DFT results

B6 Ir1 Os2 (Pmmn) | r2SCAN | elastic shear modulus: 122 GPa | modulus of elasticity in tension: 323 GPa